Calculated properties

* conversion of the ring species cyclo[CCH(O)CH<sub>2</sub>CH<sub>2</sub>CCHCH<sub>2</sub>CH<sub>2</sub>]* to cyclo[CCH(O)CH<sub>2</sub>CH<sub>2</sub>CCHCH<sub>2</sub>CH]* with release of H* onto Ir(111): rev-vdW-DF2 C-H distance in the transition state (breaking bond) 1.49 Å, magnitude of the transition state's imaginary frequency (rigid slab) 712 cm-1, net Bader charge on the adsorbate in the transition state -0.68 e, zero-point correction to the forward barrier -0.10 eV
* cleavage of the Si–H bond in the Si(GeH<sub>3</sub>)(OH)<sub>2</sub>–H cluster model of SiGe by HF<sub>2</sub>⁻ in aqueous solution, plus 3 explicit H2O, etchant conc. 1 M, proceeding associatively: r2SCAN-D4/SMD//B3LYP-D4 (remark: this method missed its lab check) Gibbs energy of the reactant complex relative to the separated reactants (25 °C) 3.6 kJ/mol, Gibbs energy of the first transition state relative to the separated reactants (Si-F forms and 2 H transfers, 25 °C) 43.6 kJ/mol, Gibbs energy of the intermediate relative to the separated reactants (adduct, 25 °C) 20.1 kJ/mol, Gibbs energy of the second transition state relative to the separated reactants (Si-H breaks and H transfer, 25 °C) 35.1 kJ/mol, Gibbs energy of the product complex relative to the separated reactants (25 °C) -96.1 kJ/mol
* intermediate formed when RhCl(CO)<sub>2</sub> undergoes gas-phase ligand exchange with AlI<sub>3</sub> to yield RhI(CO)<sub>2</sub> and AlClI<sub>2</sub>, on the singlet surface, new bonds made with the old ones still present: ωB97X-D3(BJ) entropy at 298 K and 1 bar relative to the separated reactants -180.5 J/(mol K), total Hirshfeld charge on the first reactant's atoms 0.10 e
* nitrogen incorporated in place of oxygen in an amorphous InGaZnO<sub>4</sub> network quenched at 270 kelvin per picosecond, charge 0, with N bonded to Ga at 1.91 Å, Ga at 1.93 Å, Zn at 2.19 Å, In at 2.21 Å: r2SCAN (remark: a learned potential made the glass) Bader charge of that N -1.24 e
* splitting of chemisorbed AlI<sub>2</sub> into adsorbed AlI and an iodine adatom on Al-terminated Al<sub>3</sub>Ta(110): rev-vdW-DF2 (remark: this method missed its lab check; the top lies below the separated reactants or products) activation barrier from the adsorbed reactant 0.32 eV
* Lu3NiGa5 (space group P-62m), r2SCAN structure: r2SCAN + Boltzmann transport with a constant mean free path (remark: this method missed its lab check; the mean Hall coefficient's sign depends on the scattering that is assumed; the bands' parts of the mean Hall coefficient nearly cancel, so unequal scattering could change even its sign) ordinary weak-field Hall coefficient at 295 K (negative if electron-like) (field along a) 0.536 ×10⁻¹⁰ m³/C, ordinary weak-field Hall coefficient at 295 K (negative if electron-like) (field along c) -5.79 ×10⁻¹⁰ m³/C, ordinary weak-field Hall coefficient at 295 K (negative if electron-like) (averaged over directions) -1.57 ×10⁻¹⁰ m³/C
* detachment of one carbon atom from a C4* star to form CCC* and C* on Mo(110), star-C4: three bare carbon atoms around a fourth: harmonic transition-state theory on r2SCAN+rVV10//rev-vdW-DF2 (remark: the same calculation in rev-vdW-DF2 missed its lab check on barriers) log10 of the forward rate constant in s⁻¹ (200 °C) 10.5, log10 of the forward rate constant in s⁻¹ (300 °C) 11.0, log10 of the forward rate constant in s⁻¹ (400 °C) 11.3, log10 of the backward rate constant in s⁻¹ (300 °C, per site at unit coverages) -4.5
* amorphous In-Ga-Zn-O (In:Ga:Zn = 3:1:1), Zn atom (neighbours O at 1.89, 1.95 and 1.99 Å; H at 1.76 Å; nearest metal Zn at 2.77 Å; 1.76 Å from the defect) at an O vacancy holding one H (charge -1; as H on metal; the missing O was bonded to 2 In and 1 Zn; nearest metals In at 1.6 Å, In at 2.1 Å, In at 2.2 Å, Zn at 2.6 Å and Zn at 3.1 Å): r2SCAN (remark: such values missed their lab check; a learned potential made the glass; it may ionize in a larger cell; metals trap two of the electrons, and in HSE06 such forms are almost never as stable as charge +1) quadrupole coupling C_Q of ⁶⁷Zn -24.2 MHz, field-gradient asymmetry η 0.85
* gas-phase dissociation InCl2(NMe2)⁺ → InCl2 + NMe2⁺: ωB97M-V//ωB97X-D3(BJ) (remark: not checked against measurements; a ground state's spin is unsure; the ion is taken intact, though it has a lower isomer) dissociation energy at 0 K 3.19 eV
* V_Ge near the fully strained Si<sub>0.75</sub>Ge<sub>0.25</sub>/Si(001) heterointerface, 0.7 Å from interface 1 on the Si<sub>0.75</sub>Ge<sub>0.25</sub> side, site with 4 Si neighbors: r2SCAN (remark: one site in one model; one charge is only metastable; the defect moves or rebonds away from this site; a nearby site is lower; a lower state of another sort isn't counted; the same calculation in HSE06 missed its lab check) transition level above valence band of Si0.75Ge0.25 (0/-1) -0.05 eV
* aqueous oxidation of the Si-Si bond of SiH2-SiH2 in the ring SiH2(SiH2)3 (a cluster model of amorphous silicon) by H2O2, concerted oxidation with 3 additional explicit waters, etchant concentration 1 mol L⁻¹: ωB97M-V/SMD//B3LYP-D4 (remark: this method missed its lab check; the change with temperature is unreliable) Gibbs energy barrier at 80 °C (largest rise from the reactants or any minimum reached first) 126.0 kJ/mol, log10 of the Eyring rate per bond in s⁻¹ (80 °C, 1 mol/L of etchant) -5.8
* amorphous WO3 with 4.1 OH per nm² (a model of tungsten's native oxide), reaction MoCl5 → MoCl4* + Cl*, 1.46 nm² cell, gas at 10 Pa: transition-state theory on HSE06-D3(BJ)//r2SCAN+rVV10 (remark: r2SCAN+rVV10 missed its lab check on sticking probabilities; one patch of a glass that a learned potential made; the saddle may be that of another motion; with estimated vibrations) log10 of the rate constant of the reaction from the adsorbed state in s⁻¹ (250 °C) 8.6
* a free-standing (010) film of 6 cation layers cut from polar orthorhombic (Pca21) HfO2, polar axis c, in-plane lattice relaxed, with areas as cut, bare: PBEsol on r2SCAN+rVV10 geometries (remark: not checked against measurements) surface energy (mean of both faces) 1.90 J/m², energy relative to the bulk monoclinic (P21/c) phase 580.2 meV per cation, energy of the crystal that it was cut from relative to the bulk monoclinic (P21/c) phase 60.0 meV per cation, magnitude of the difference between its faces' vacuum levels 0.00 eV
* TiC (space group Fm-3m), randomly placed Cl atoms on C sites, 5.8 per 100 lattice sites, or 12% of the C sites, atoms at rest, averaged over directions: PBEsol + Kubo-Greenwood (remark: not checked against measurements) residual resistivity 104 μΩ cm, residual resistivity per defect concentration 18 μΩ cm per % of sites
* bare Ru(0001) versus amorphous SiO2 with 4.1 OH per nm², initial uptake of bis(2,4-dimethylpentadienyl)ruthenium after the inhibitor (dimethylamino)trimethylsilane (100 Pa; a full layer wherever it stays), precursor at 10 Pa: transition-state theory on rev-vdW-DF2//r2SCAN+rVV10 (no better than guessing on published processes) (remark: this method missed its lab check on sticking probabilities; first steps on ideal surfaces, not a film's selectivity; one patch of a glass that a learned potential made; the slab has a lower form; this approach missed its lab check on selectivity; uptake on Ru(0001) may be too high; uptake on SiO2 is rough) log10 of the uptake rate on Ru(0001) over that on SiO2 (150 °C) 25.7, log10 of the uptake rate on Ru(0001) over that on SiO2 (250 °C) 20.5
* near-interfacial nitrogen vacancy in the Si<sub>2</sub>N<sub>2</sub>O/Si(001) system, 2.6 Å from interface 2 on the amorphous Si<sub>2</sub>N<sub>2</sub>O side, bonded to 3 Si atoms, E<sub>F</sub> at the valence-band top of Si, relative to molecular N<sub>2</sub>: r2SCAN (remark: one site in one model; the defect moves or rebonds away from this site; a lower state of another sort isn't counted; not checked against measurements) formation energy (charge 0) 3.57 eV, formation energy (charge -1) 4.72 eV
* gas-phase dissociative electron attachment e⁻ + SiCl3(OPh) → SiCl2(OPh)⁻ + Cl: ωB97M-V//ωB97X-D3(BJ) (remark: not checked against measurements) thermochemical threshold energy at 0 K 1.98 eV
* gaseous InMe2(StBu), name: (tert-butanethiolato)dimethylindium: binary-encounter-Bethe (BEB) theory on Hartree-Fock orbitals with an ωB97M-V threshold (remark: not checked against measurements) peak total electron-impact ionization cross section 24.4 Å², electron energy at the peak of the ionization cross section 72 eV
* aqueous-phase OH⁻ attack cleaving the Hf–N linkage of the Hf(OH)<sub>3</sub>-NH<sub>2</sub> cluster representing an oxidized hafnium nitride surface, 3 more waters included explicitly, 1 mol dm⁻³ etchant, proceeds by hydrolysis: ωB97M-V/SMD//B3LYP-D4 (remark: this method missed its lab check; the metal has fewer neighbors than in many solids, so may react far more easily than its film; the metal may hold too few waters; ωB97M-V's barriers on metals are below measured ones) Gibbs energy barrier at 25 °C (largest rise from the reactants or any minimum reached first) 47.0 kJ/mol, log10 of the Eyring rate per bond in s⁻¹ (25 °C, 1 mol/L of etchant) 4.6
* amorphous SiO2 with 4.1 OH per nm², reaction O-[C3H9Si]* + Mo(NMe2)4 → O-Mo(NMe2)3* + [C3H9Si]NMe2 (Mo(NMe2)4 = tetrakis(dimethylamido)molybdenum) at a full inhibitor layer of (dimethylamino)trimethylsilane (bound by SiMe3(NMe2) + H* → SiC3H9* + C2H7N; 2.8 per nm²), 1.45 nm² cell, gas at 10 Pa: transition-state theory on optB88-vdW//r2SCAN+rVV10 (remark: not checked against measurements; one patch of a glass that a learned potential made; the slab has a lower form; with estimated vibrations) log10 of the rate constant of the reaction from the adsorbed state in s⁻¹ (250 °C) -17.2
* Σ7 (0001) twist grain boundary in hcp Zr: r2SCAN (remark: not checked against measurements; r2SCAN puts another bulk phase lower) work of separation 3.08 J/m²
* B in place of one Ta atom in the top plane of the Ta(110) surface, B relaxes off the site: BEEF-vdW on rescaled rev-vdW-DF2 geometries (remark: the same calculation in rev-vdW-DF2 missed its lab check on pure metals) substitution energy (B taken from gaseous BH3 minus 3/2 H2, Ta returned to solid Ta) -0.32 eV, segregation energy (from the like site 4.6 Å deep, negative if this site is favored) -1.26 eV
* beta-Si<sub>3</sub>N<sub>4</sub> (space group P6<sub>3</sub>/m), Bi substituting for Si (Bi<sub>Si</sub>), charge +1, atom: N with 2 Si at 1.72 Å and 1 Bi at 2.02 Å, 2.0 Å from the defect: HSE06 ΔSCF on r2SCAN geometries (remark: such values missed their lab check; less sure, as charge may have moved towards the hole) core-level N 1s binding-energy shift (relative to the same site in the perfect crystal) 0.70 eV, core-level N 1s binding-energy shift (relative to the mean over N's sites in the perfect crystal) 0.81 eV
* Mo<sub>3</sub>Si (space group Pm-3n), random vacancies on the Si sublattice, 6.2 defects per 100 lattice sites, i.e. 25% of the Si sublattice: r2SCAN on PBEsol geometries rough share of the projected density of states at the Fermi level (on Si) 2 %, rough share of the projected density of states at the Fermi level (on Mo) 98 %
* single Cu dopant replacing a host atom 4.5 Å under the Pd(111) surface: r2SCAN+rVV10 on rescaled rev-vdW-DF2 geometries (remark: the same calculation in rev-vdW-DF2 missed its lab check on pure metals) substitution energy (Cu taken from solid Cu, Pd returned to solid Pd) -0.27 eV
* cod adsorbed on Al/Ir-terminated IrAl(110), cod: 1,5-cyclooctadiene: optB88-vdW//rev-vdW-DF2 (remark: the same calculation in rev-vdW-DF2 missed its lab check) adsorption energy (negative if bound) -1.66 eV, formation energy (against CH4(g) and H2(g)) 6.46 eV
* amorphous In-Ga-Zn-O (In:Ga:Zn = 2:1:3), O atom (bonded to 2 In, 1 Ga and 1 Zn; to 1 In, 1 Ga and 2 Zn without the defect; 2.58 Å from the defect) at an O vacancy holding one H (charge +1; as H on metal; the missing O was bonded to 2 In and 2 Zn; nearest metals In at 1.9 Å, Zn at 1.9 Å, In at 2.4 Å, Zn at 2.4 Å and Zn at 3.7 Å): r2SCAN (remark: not checked against measurements; a learned potential made the glass; without the cell's charged background, about 0.2 eV higher per unit of positive charge; with the core hole its sign may differ) initial-state O 1s binding-energy shift (relative to its element's mean in the defect-free film) -0.36 eV, initial-state O 1s binding-energy shift (relative to the same atom without the defect) 0.17 eV
* reaction of the OH⁻ anion with Si(OH)<sub>3</sub>–SnH<sub>3</sub> (model compound for SiGeSn) that cleaves the Si–Sn linkage in water, plus 3 explicit H2O, etchant conc. 1 M, proceeding associatively: ωB97M-V/C-PCM//B3LYP-D4 (remark: this method missed its lab check) Gibbs energy of the product complex relative to the separated reactants (25 °C) -95.3 kJ/mol
* gaseous BCl3(NH3), name: amminetrichloroboron: B2GP-PLYP-D3(BJ)//ωB97X-D3(BJ) (remark: not checked against measurements; the ion is at best metastable) anion vertical detachment energy (the anion is in loosely held pieces) 1.97 eV
* p(2×2) asymmetric-dimer reconstruction of clean Si(100), surface Si atom (bonded to 3 Si; 0.7 Å below the surface's top heavy atom; one of 4 alike): r2SCAN ΔSCF on r2SCAN+rVV10 geometries (remark: less sure, as electrons probably drifted into a level that the hole pulls down) core-level Si 2p3/2 binding energy (from the vacuum level, calibrated to one measured line) 104.46 eV, core-level Si 2p3/2 binding-energy shift (relative to the substrate's own line) 0.21 eV, final-state (screening) part of the Si 2p3/2 shift (relative to the substrate's own line) -0.33 eV
* gas-phase reaction ZnMe(OH) → Zn(OH) + Me: a collision-limit estimate on CCSD(T)//PBE0-D3(BJ) (remark: not checked against measurements) log10 of an upper bound on the high-pressure rate constant in s⁻¹ (200 °C) -18.9, log10 of an upper bound on the high-pressure rate constant in s⁻¹ (300 °C) -12.6, log10 of an upper bound on the high-pressure rate constant in s⁻¹ (400 °C) -8.1
* the reaction CCCHCHCC* → CCHCHCC* + C* on Al/Ni-terminated NiAl(110): rev-vdW-DF2 (remark: this method missed its lab check) activation barrier from the adsorbed reactant 1.82 eV